Computed values

Task: estimate the G0W0@ωB97X-D3(BJ)//ωB97X-D3(BJ) result for gaseous BMe2(PH3) (name: dimethyl(phosphine)boron) (remark: not checked against measurements).
Answer: binding energy of occupied level 1, counted from the highest, with levels of like energy grouped 6.2 eV, binding energy of occupied level 2, counted from the highest, with levels of like energy grouped 11.0 eV, binding energy of occupied level 3, counted from the highest, with levels of like energy grouped 11.0 eV, binding energy of occupied level 4, counted from the highest, with levels of like energy grouped 11.2 eV, binding energy of occupied level 5, counted from the highest, with levels of like energy grouped 13.1 eV and binding energy of occupied level 6, counted from the highest, with levels of like energy grouped 13.6 eV

Q: What does r²SCAN on r²SCAN+rVV10 geometries give for a Si atom (bonded to 2 H and 2 N, and to O of the surface) of intact adsorbed SiH2(NHtBu)2 on ZrO2(-111) (monoclinic, clean surface) (θ = 0.75 nm⁻²)?
A: The ground-state q_Bader(Si) is 2.93 e, the Bader charge on core-ionised Si, counting the hole's positive charge is 2.50 e and the increase in the adsorbate's Bader electron population with the core hole (an overestimate of the charge transfer) is 0.32.

Q: What does r²SCAN on r²SCAN+rVV10 geometries give for a Zr atom (in C8H25N4Zr; bonded to 4 N, and to 2 O of the surface) of reacted Zr(NMe2)4 (turned into C8H25N4Zr (with H from the slab, on O)) on a-Al2O3 (7.2 OH/nm²) (θ = 0.45 nm⁻²) (remark: one small patch, and a learned potential made the glass; the surface is metastable, as it has a lower form; other products may be lower)?
A: The ground-state q_Bader(Zr) is 2.47 e, the Bader charge on core-ionised Zr, counting the hole's positive charge is 2.40 e and the increase in the adsorbate's Bader electron population with the core hole (an overestimate of the charge transfer) is 0.20.

Q: What does r²SCAN give for Mn substituting for Al at the As core of a 30° Shockley partial in AlAs in F-43m (Burgers vector 1/6⟨112⟩, line along ⟨110⟩, glide plane (111), core structure: glide set, with its core atoms paired along the line, one defect per 16.1 Å of line)?
A: The shortest bond length of Mn at the dislocation core in the -1 charge state is 2.52 Å, the Loewdin partial charge of the manganese atom at the dislocation core, for overall defect charge -1 is 1.09 e, the m_Hirshfeld(Mn) at the dislocation core, q = -1 is 4.44 Bohr magnetons, the distance r from the core center, most stable site, charge state -1 is 1.8 Å and the Voronoi excess volume, before segregation, of its most favourable core site at charge -1 is 7.8 %.

Task: estimate the HSE result for near-interface V_Al, Si3N4 on the polar faces of Al0.25Ga0.75N (site 5.8 Å inside Al0.25Ga0.75N from interface 1, where the metal face (0001) of Al0.25Ga0.75N meets Si3N4, with 4 N nearest neighbours) (remark: one site in one model; a metastable level; the defect moves or rebonds away from this site; a broken-symmetry spin state; this method missed its lab check).
Answer: energy of the +2/+1 transition level relative to the valence-band edge of Al0.25Ga0.75N 0.82 eV, distance below the Al0.25Ga0.75N CBM of the Fermi level at which charge states +2 and +1 have equal formation energy 2.90 eV, thermodynamic charge-state transition energy (+2/+1) measured from the valence band top of amorphous Si3N4 -0.01 eV and CTL (+2/+1) depth below the a-Si3N4 CBM 4.45 eV

Task: estimate the r²SCAN on r²SCAN+rVV10 geometries result for a C atom (in CO; bonded to O, and to N and Si of the surface) of reacted CO (inserted into a surface Si-N bond) on amorphous Si3N4 (F: 4.3 nm⁻², NH: 4.3 nm⁻²) (θ = 0.86 nm⁻²) (remark: one small patch, and a learned potential made the glass; the surface is metastable, as it has a lower form; other products may be lower).
Answer: ground-state q_Bader(C) 0.84 e

Q: What does r²SCAN give for L12 Al3Sc Σ5 (310)[001] STGB containing Zn substituted for Sc (0.95 solutes per nm² of boundary) (remark: not checked against measurements)?
A: The most-stable-site segregation energy, bulk Al3Sc same-site reference, negative when bound is -1.03 eV.

Q: What does r²SCAN give for Zr on Si's site at the 30° Shockley partial in Si in Fd-3m (Burgers vector 1/6⟨112⟩, line along ⟨110⟩, glide plane (111), core structure: glide set, with its core atoms paired along the line, one defect per 15.4 Å of line)?
A: The shortest bond length of Zr at the dislocation core in the 0 charge state is 2.56 Å, the Loewdin partial charge of the zirconium atom at the dislocation core, for overall defect charge 0 is 0.53 e, the distance r from the core center, most stable site, charge state 0 is 1.3 Å and the Voronoi excess volume, before segregation, of its most favourable core site at charge 0 is 1.1 %.

Task: estimate the r²SCAN on r²SCAN+rVV10 geometries result for a surface O atom (bonded to 2 Ga, and to Al of the adsorbate; 0.4 Å above the adsorbate-free surface's top heavy atom) beside reacted AlMe2Cl (split into CH3AlCl (on Ga and O) and CH3 (on Ga)) on bare (010)-oriented β-Ga2O3 surface (θ = 0.73 nm⁻²) (remark: the surface is metastable, as it has a lower form; other products may be lower).
Answer: ground-state q_Bader(O) -1.40 e and Bader charge on core-ionised O, counting the hole's positive charge -0.85 e

Q: What does PBE0-D3(BJ)/SMD//B3LYP-D4 give for the aqueous oxidation of the Si-H bond of SiF3-H by H2O2 with HCl (3 further explicit waters, etchant at 1 mol/L, its parts already together, multistep oxidation) (remark: this method missed its lab check; in ωB97M-V/SMD it lies below a neighboring minimum, so is no barrier from that side)?
A: The G_rel of the Si–O bond-forming, H-transfer transition state TS1 (25 °C, zero at separated reactants) is 38.1 kJ/mol.

Task: estimate the rev-vdW-DF2 result for the band of the Si-O stretch of O bonded to Hf and Si (mixed with the bend of OH bonded to Si; 2 modes per cell) at the reacting site before the step O-H* + O-Hf(NEtMe)3* → (O)2Hf(NEtMe)2* + HNEtMe (earlier: Hf(NEtMe)4 binds at O-H and loses NEtMe as HNEtMe) on amorphous SiO2 with 4.1 OH per nm² (1.5 nm² cell) (remark: not checked against measurements; one small patch, and a learned potential made the glass).
Answer: IR intensity per cell with the field normal to the surface 240 km/mol

Task: estimate the r²SCAN + T-matrix result for the point defect C(O) in monoclinic HfO2 (O_3c site, defect charge +4, C relaxed to an interstitial-like position next to the vacated site) (remark: not checked against measurements; the defect's scattering is probably a little low; a charged defect's resonance can depend on the cell's size; the host's anharmonic force constants fit less well than usual).
Answer: ν_res, lowest resonant scattering frequency of phonons, sharp or broad, from phase shifts 3.0 THz

Task: estimate the r²SCAN with a full core hole result for an O atom (neighbours Ga at 1.90 Å (which has 4 O), Zn at 1.97 Å (4 O), Zn at 2.02 Å (4 O), Zn at 2.09 Å (4 O); 1.88 Å from the defect) at an O vacancy (charge +2; the missing O was bonded to 1 Ga and 2 Zn; nearest metals Zn at 1.8 Å, Ga at 2.4 Å, Zn at 2.5 Å, Zn at 2.7 Å and Ga at 2.8 Å) in a-InGaZnO (In:Ga:Zn = 1:3:6) (1 eV line broadening, absolute energy scale set by the measured peak of ZnO) (remark: not checked against measurements; a learned potential made the glass; includes a lasting rearrangement of the glass).
Answer: O K-edge absorption cross section at the 1st of 2 peaks 1.32 Mb and σ_abs at O K-edge peak 2 of 2 0.66 Mb

Task: estimate the HISS result for the V(O)–S(O) complex in ZnO (total magnetization (μB): 0 for q = +2, 1 for q = +1, metastable minimum for q = +1) (remark: one charge is never the lowest (negative U); such values missed their lab check).
Answer: E(q = +2, Req of q = +1) − E(q = +2, Req of q = +2) 1.36 eV, Huang–Rhys factor S for relaxation in charge state +2 from the geometry of charge state +1 81, effective vibrational quantum ħΩ at charge +2 along the generalized coordinate Q between charge states +2 and +1 15 meV, effective vibrational quantum ħΩ at charge +1 along the generalized coordinate Q between charge states +2 and +1 16 meV and free-to-bound emission linewidth at 0 K (hole capture in charge state +1) 0.43 eV

Q: What does r²SCAN give for an O atom (bonded to 3 In and 1 Ga; 3.27 Å from the defect) at interstitial H (charge +1; as a hydroxyl; nearest metals Ga at 2.4 Å, Zn at 2.5 Å, In at 2.6 Å, In at 3.1 Å and Zn at 3.1 Å) in amorphous InGaZnO4 quenched at 3 K/ps (remark: not checked against measurements; a learned potential made the glass; without the cell's charged background, about 0.2 eV higher per unit of positive charge; with the core hole its sign may differ)?
A: The O 1s XPS binding energy shift (initial-state approximation) referenced to the mean of all O sites in the defect-free film is 0.25 eV and the ΔEB(O 1s, initial state) with respect to the same site in the defect-free cell is 0.45 eV.

Q: What does HSE give for an O vacancy near the interface of HfO2/SiO2 on Si(001) (0.9 Å into the amorphous HfO2 from interface 3, the second SiO2/HfO2 interface, bonded to 2 hafnium and 1 silicon atoms) (remark: one site in one model)?
A: The total spin magnetization in charge state 0 is 0.00 Bohr magnetons and the minimum Si-Hf distance across the vacancy (q = 0) is 3.13 Å.

Task: estimate the PBEsol on rescaled r²SCAN geometries result for an unsupported 0.68-nm-thick nanosheet with (11-20) faces, made of Ru in P63/mmc (5 atomic planes, ordered array of 5 O adatoms per nm² on the upper surface, at 300 K, current flow in the [1-100] direction) (remark: not checked against measurements; functionals differ widely on its moments).
Answer: ballistic-limit G/W 5.26 G₀/nm, G_ballistic/A 0.606 ×10¹⁵ S/m², area-normalized ballistic conductance relative to bulk 0.427, σ/σ_bulk in the constant relaxation time approximation with τ = τ_bulk 0.106 and fraction of the adsorbate-free film's ballistic conductance along the same lattice direction 0.737

Q: What does TASK on r²SCAN geometries give for cubic ZnS:Cl (F-43m) with Cl_S on 3.12% of S sites, 8.0×10²⁰ cm⁻³ (neutral dopants in a periodic supercell, undoped r2SCAN lattice parameters, without SOC) (remark: not checked against measurements; the sampled k-points may miss some valleys)?
A: The electron Fermi energy referenced to the conduction band edge is 0.840 eV.

Task: estimate the DD-PBE0 + transition-state theory with r²SCAN prefactors result for the O2 interstitial in amorphous Ga-Zn oxide with a cation ratio of Ga:Zn = 1:5 (mean over sites beside voids) (remark: a learned potential made the glass; not checked against measurements; it may sooner change its charge at most sites; a lower hop is often missed; one hop doesn't show how mobile it is).
Answer: log₁₀(k/s⁻¹) of the lowest-barrier O2 migration hop at 100 °C, q = 0 -10.9, log₁₀(k/s⁻¹) of the lowest-barrier O2 migration hop at 250 °C, q = 0 -4.1 and log₁₀(k/s⁻¹) of the lowest-barrier O2 migration hop at 400 °C, q = 0 -0.4

Task: estimate the HSE result for the H(i)–Si(C) complex in 4H-SiC (at the h site of C, total magnetic moment 1 μ_B for q = 0 and 0 μ_B for q = -1, metastable configuration for q = -1) (remark: one charge is never the lowest (negative U)).
Answer: charge-state transition level (0/-1) referenced to the VBM 1.79 eV and charge-state transition level (0/-1) under the CBM 1.35 eV

Q: What does TASK on r²SCAN geometries give for Zn2SnO4 (P4122) doped with Mo on 3.12% of the Zn sites (7.7×10²⁰ cm⁻³) (ordered neutral dopants, site CN = 6 (O neighbors), undoped-host lattice (r2SCAN), w/o SOC) (remark: not checked against measurements)?
A: The centroid of the minority-spin Mo d resonance in the conduction band, measured from the valence band maximum is 5.38 eV, the minority-spin Mo d conduction-band level bottom above the VBM is 4.97 eV, the top of the minority-spin-channel Mo d band inside the conduction band, referenced to the VBM is 5.78 eV, the occupancy f of the Mo-d level in the CB (minority spin) is 0.0 % and the Mo weight of the minority-spin Mo d level in the CB is 57 %.

Q: What does PBE0-D3(BJ) on r²SCAN+rVV10 geometries give for non-crystalline LaAlO3 (across 5 models of 105 atoms each) (remark: a learned potential made the glass)?
A: The calculated median electronic gap at k = 0 including band tails is 6.00 eV.

Q: What does detailed balance with unit sticking on optB88-vdW//rev-vdW-DF2 give for CH2NCCH adsorbed on Al/Cu-terminated η2-CuAl(001) (axes b < c < a) (remark: the same calculation in rev-vdW-DF2 missed its lab check on binding energies)?
A: The log10 of the desorption rate constant in s⁻¹ at 200 °C is -18.9, the log10 of the desorption rate constant in s⁻¹ at 300 °C is -12.3 and the log10 of the desorption rate constant in s⁻¹ at 400 °C is -7.7.

Q: What does PBEsol on HSE06 geometries give for N on B's site next to O on N's site in h-BN in P63/mmc (at the measured lattice, charge 0, spin 1/2, about Cs symmetry, nucleus: N with 1 N at 1.39 Å and 2 B at 1.44 to 1.48 Å, 1.39 Å from the atom with the most spin, mean of 2 alike)?
A: The a_iso(¹⁴N) is -3.06 MHz, the dipolar hyperfine coupling T of ¹⁴N (A∥ = A_iso + 2T) is 3.48 MHz, the ¹⁴N quadrupole coupling constant e²qQ/h is 3.36 MHz and the net spin within the atom's Voronoi cell is 0.067 electrons.

Q: What does r²SCAN-D4//ωB97X-D3(BJ) give for the gas-phase formation of Sc(CH3)Br2 and In(CH3)2Br from ScBr3 and In(CH3)3 via ligand exchange (remark: not checked against measurements)?
A: The heat of reaction ΔH at 298 K is 37.7 kJ/mol.

Task: estimate the harmonic transition-state theory on optB88-vdW//rev-vdW-DF2 result for the bimolecular surface step from Al(CH3CH(CH2)CH3)2* + TiI4* to Al(CH3CH(CH2)CH3)2I* + TiI3* on Al3Ti(110) terminated by Al atoms (remark: the same calculation in rev-vdW-DF2 missed its lab check on barriers).
Answer: log10 of the site-normalized forward rate constant in s⁻¹ at unit coverages, 200 °C 5.7, log10 of the site-normalized forward rate constant in s⁻¹ at unit coverages, 300 °C 6.8, log10 of the site-normalized forward rate constant in s⁻¹ at unit coverages, 400 °C 7.6 and 300 °C reverse rate constant per site at unit coverages, log10(k/s⁻¹) 7.9

Task: estimate the r²SCAN ΔSCF on r²SCAN+rVV10 geometries result for a surface Ir atom (bonded to 9 Ir, and to C and 2 Co of the adsorbate; level with the adsorbate-free surface's top heavy atom) beside reacted dicobalt hexacarbonyl tert-butylacetylene (split into C10H9Co2O4 (on Ir), 2 × CO (on Ir) and H (on Ir)) on clean Ir(111) surface (θ = 0.63 nm⁻²) (remark: its lab check passed, but had no case like this; other products may be lower).
Answer: Ir 4f7/2 BE (vs. EF, one-point calibration to experiment) 60.85 eV, XPS chemical shift of Ir 4f7/2 from the substrate component 0.04 eV, initial-state contribution to the Ir 4f7/2 core-level shift relative to the substrate peak -0.10 eV and core-hole screening contribution to the Ir 4f7/2 BE shift relative to the substrate signal 0.14 eV

Q: What does LAK on r²SCAN geometries give for an O atom (neighbours Ga at 2.05 Å (which has 5 O), In at 2.14 Å (5 O), In at 2.16 Å (6 O), In at 2.25 Å (4 O); 5.12 Å from the defect) at an O vacancy with one H 6.0 Å away (charge 0; as H on metal; the missing O was bonded to 1 In and 2 Ga; the metals nearest to the vacant site are In at 2.0 Å, Zn at 2.2 Å, Ga at 2.5 Å, Ga at 3.0 Å and In at 3.1 Å) in amorphous In-Ga-Zn oxide (In:Ga:Zn = 2:3:1) (remark: a learned potential made the glass; this form is never the stable one in HSE06)?
A: The s-orbital spin population in the atom's PAW sphere is 0.007 electrons and the p contribution to the atom's net spin in its projector augmented-wave (PAW) sphere is 0.063 electrons.

Task: estimate the r²SCAN on r²SCAN+rVV10 geometries result for an F atom (in ClF, which has no bond to the surface; bonded to Cl) of reacted ClF3 (split into ClF2 (on Ti) and F (on Ti)) on fully NH-covered TiN(111), with NH on the N sites that continue the bulk lattice (θ = 1.08 nm⁻²) (remark: an idealized termination; other products may be lower).
Answer: ground-state q_Bader(F) -0.47 e

Q: What does HSE give for an O vacancy with added N near the SiO2/Si(001) interface (model 3) (distance from interface 1 into the Si: 0.3 Å) (remark: one site in one model; includes a wider rearrangement of the stack; its depth differs with its charge; not checked against measurements)?
A: The energy required to remove N as a free atom with EF at the top of the Si valence band is 6.27 eV.

Task: estimate the r²SCAN-D4//ωB97X-D3(BJ) result for the reactant complex (RC) of WCl5(g) + Si(NH2)(OSiH3)3(g) → W(NHSi(OSiH3)3)Cl4(g) + HCl(g) (doublet; second reactant: a molecular model of an amino group on oxide; surface modeled: silicon oxynitride) (remark: not checked against measurements; strong spin-orbit coupling is left out).
Answer: enthalpy change from the free reactants at 298 K -106.9 kJ/mol

Q: What does ωB97X-D3(BJ) give for the gas-phase protolysis Co(EtCp)2 + CH3OH → Co(CH3O)(EtCp) + EtCpH (EtCpH: 1-ethylcyclopentadiene)?
A: The doublet TS entropy relative to isolated reactants (T = 298 K, p = 1 bar) is -164.6 J/(mol K) and the ZPE contribution to ΔH‡ relative to the separated reactants on the doublet surface is -6.8 kJ/mol.